Calculated properties

Q: What does PET-OMAD-S (machine-learned potential) give for ordered Mg<sub>0.5</sub>Zn<sub>0.5</sub> (R-3m, no. 166)?
A: The enthalpy of formation is 0.01 eV atom⁻¹.
Experimentally, MgZn (phase not stated) has a formation enthalpy of -4 kcal/mol (298 K).

Q: What does MACE-MPA-0+D3(BJ) (machine-learned potential) give for KBa<sub>4</sub>Sb<sub>3</sub>O (I4/mcm, no. 140)?
A: The enthalpy of formation is -1.39 eV atom⁻¹.

Q: What does LAK give for ordered CdSe<sub>0.375</sub>Te<sub>0.625</sub> (Pm, no. 6) (Pm order with 54% unlike pairs) (remark: doubtful: it includes the strain energy of another functional's geometry)?
A: The enthalpy of formation is -0.67 eV atom⁻¹.

Q: What does DFT-PBE give for Al2P3 (C2/m)?
A: The enthalpy of formation is 0.04 eV atom⁻¹.